Simulation summary

## P_Al substitutional defect at the coincidence-site interface of Al₃Sc(111) and TiN(111), the latter Ti-terminated, most favorable segregation site, 1 solute per 0.87 nm², supercell with 1:4 surface cells, rotation angle 0°, in-plane strains in TiN of -3.4% and -3.4%
r2SCAN results
remark: an idealized interface, with no sites tried inside the TiN
nearest Ti neighbor distance of the P solute: 2.57 Å
nearest Al neighbor distance of the P solute: 2.77 Å
nearest Sc neighbor distance of the P solute: 2.79 Å
volume of the Voronoi polyhedron around the P solute: 16.7 Å3